First-principles data

We ran r2SCAN on CaTiNbIr<sub>2</sub> in No. 119 and found that its abs(C<sub>Q</sub>) for Ti is 28.8 MHz, its highest nuclear quadrupole resonance frequency of titanium is 6.17 MHz, its V<sub>zz</sub>(Nb) is 8.80 ×10²¹ V/m², its η<sub>Q</sub>(Nb) is 0.00, its abs(C<sub>Q</sub>) for Nb is 68.1 MHz and its highest nuclear quadrupole resonance frequency of niobium is 11.3 MHz.